Calculations on the neutral Zn self-interstitial in VZnF5 (C2/c, no. 15) (supercell of 28 atoms) with DFT (PBEsol) yield a total spin magnetic moment of the cell of 10 μ_B and a highest spin moment of any atom of 2.007 μ_B.
With vdW-DF3-opt1, we obtain for Co4CaSrN4 (I422, no. 97) a calculated electronic band gap of 0.00 eV.
Calculations on Ca2PdCuP2 (P-6m2) with MS-PBEl (remark: doubtful) yield a density of states within about 0.4 eV of the Fermi energy of 0.233 states/eV per atom.
With HSE06 hybrid DFT, we obtain for ZnRuZr2 (P4/mmm, no. 123) a calculated electronic band gap of 0.00 eV.
With r2SCAN meta-GGA, we obtain for a Co substitutional on As in Ag3AsO4 (P-43n, no. 218) (on 1 of 4 sublattice sites) an a of 6.100 Å, an average nearest-neighbor distance at the 4-coordinate dopant site of 1.816 Å and a ΔV_atom/V_atom of -1.935 %.
Calculations on AgPt4 (101) (I4/m, no. 87) (9.9 Å thick) with DFT-LDA yield a WF of 5.51 eV.
With MACE-MPA-0 (machine-learned potential), we obtain for In2MgP2 (10-10) (P6_3/mmc, no. 194) (10.2 Å thick) a specific surface energy of 0.79 J m⁻².
With DFT (PBEsol), we obtain for GaMn2W (110) (Fm-3m, no. 225) (4.1 Å thick) a WF of 4.78 eV.
With HSE06 hybrid DFT, we obtain for a F substitutional on O (3-fold site) in ZnBaO2 (Pnma, no. 62) (on 1 of 16 sublattice sites) a calculated maximum bandgap in the neighbourhood of the Fermi energy of 3.389 eV and a calculated ε(lowest unoccupied) − ε(highest occupied) of 0.000 eV.
With DFT (PBEsol), we obtain for SiGe (P21) a formation energy of 0.13 eV/atom.
Calculations on ordered AlAs0.6Sb0.4 (11-20) (R3m, no. 160) (4.1 Å thick) with HISS+SOC yield an E_vac − E_CBM of 3.51 eV.
Calculations on Pt substituting for Si in Hf3Si2 (P4/mbm) (1 in 12) with PET-MAD-S 1.6 (machine-learned potential) yield a ΔE_sub of 0.22 eV.
Calculations on RhTa (001) (P2/m, no. 10) (18.1 Å thick) with TM (remark: doubtful: it includes the strain energy of another functional's geometry) yield a specific surface energy of 2.75 J m⁻².
With rVV10, we obtain for a Sn substitutional on In (site 1 of 4) in ordered InSe0.5S0.5 (P6_3mc, no. 186) (on 1 of 24 sublattice sites) (remark: doubtful) a total spin magnetic moment of the cell of 0.257 μ_B and a highest spin moment of any atom of 0.036 μ_B.
With HSE06 hybrid DFT, we obtain for ordered CdS0.8Se0.2 (100) (I-4, no. 82) (4.6 Å thick) a specific surface energy of 0.62 J m⁻².
With r²SCAN+D4, we obtain for Al2In2NP3 (11-20) (P3m1, no. 156) (7.7 Å thick) an E_vac − E_CBM of 4.15 eV.
With optPBE-vdW, we obtain for Pt2RuSc3 (P4/mmm, no. 123) a calculated electronic band gap of 0.00 eV.
With r2SCAN meta-GGA, we obtain for the (110) surface of SrAuAs (I41md) (12.4 Å film) an E_vac − E_CBM of 3.36 eV.
With r2SCAN meta-GGA, we obtain for the (11-20) surface of InSn3 (P-6m2) (6.6 Å film) a WF of 4.19 eV.
With DFT (PBEsol), we obtain for a neutral vacant Si site in CoIrLaSi2 (I-4m2, no. 119) (25-atom supercell, referenced to the pure elements) a ΔE_f of 3.53 eV.
Calculations on the (11-20) surface of TaWMo2C4 (P3m1) (7.3 Å film) with DFT-LDA yield a density of states within about 0.2 eV of the Fermi energy of 0.571 states/eV per atom.
Calculations on the (010) surface of RuPdGeSi (Pmn21) (11.3 Å film) with LAK (remark: doubtful) yield a WF of 4.66 eV.
With HSE12s, we obtain for ZnLaSi (P6_3/mmc, no. 194) a density of states within about 0.2 eV of the Fermi energy of 0.585 states/eV per atom.
With DFT (PBEsol), we obtain for In4IrLa (001) (Pmma, no. 51) (22.3 Å thick) a specific surface energy of 0.95 J m⁻².
Calculations on a neutral vacant Ir site (next to 3 Ca and 6 Sn) in SnIrCa (P31m, no. 157) (supercell of 27 atoms) with AM05 yield a density of states within about 0.4 eV of the Fermi energy of 0.575 states/eV per atom.
With HISS+SOC, we obtain for a 2D sheet of Mo3W2S9Se (Cm, no. 8) (N = 2 layers) a calculated lowest direct band-gap energy E_dir of 1.876 eV and a directionally averaged hole effective mass (harmonic mean) of 0.891 mₑ.
With DFT (PBEsol), we obtain for ZnFrAs (11-20) (P-6m2, no. 187) (6.4 Å thick) a specific surface energy of 0.34 J m⁻².
Calculations on Ni3Pt4Co2 (C2/m, no. 12) with PET-OMat-S (machine-learned potential) yield a bulk modulus B_0 of 193 GPa.
Calculations on In2PdSc (110) (C2/m, no. 12) (6.7 Å thick) with DFT (PBEsol) yield a calculated electronic band gap of 0.00 eV.
Calculations on the (001) surface of NbGa (I41/amd) (14.8 Å film) with r2SCAN meta-GGA yield a ⟨d_NN⟩ of 2.598 Å, a slab thickness between the outermost nuclei of 12.31 Å and a smallest interatomic separation of 2.481 Å.
With N12, we obtain for a neutral vacant F site (site 1 of 3) in a sheet of In3SeF7 (supercell of 33 atoms) a calculated maximum bandgap in the neighbourhood of the Fermi energy of 3.046 eV and a calculated ε(lowest unoccupied) − ε(highest occupied) of 0.000 eV.
With Stillinger-Weber (force field), we obtain for Cd5SSeTe3 (Cm, no. 8) a minimum optical phonon frequency ω_min at the Γ point (imaginary modes negative) of 50.10 cm-1.